Simulation summary

a-InGaZnO4 obtained at a quenching rate of 270 K ps⁻¹, In atom (neighbours O at 2.03, 2.11, 2.14, 2.20 and 2.22 Å; nearest metal In at 3.19 Å; 4.32 Å from the defect) at an O vacancy with one H 3.0 Å away (charge 0; as H on metal; the missing O was bonded to 1 In, 1 Ga and 1 Zn; the metals nearest to the vacant site are Zn at 1.7 Å, In at 2.1 Å, Ga at 2.5 Å, Zn at 3.2 Å and Zn at 3.5 Å)
functional: LAK on r2SCAN geometries
remark: a learned potential made the glass; this form is never the stable one in HSE06
l = 0 component of the spin population in the atom's PAW augmentation sphere: 0.002 electrons
atomic p spin population (PAW sphere): 0.001 electrons
spin-up minus spin-down d occupation in the atom's PAW sphere: 0.001 electrons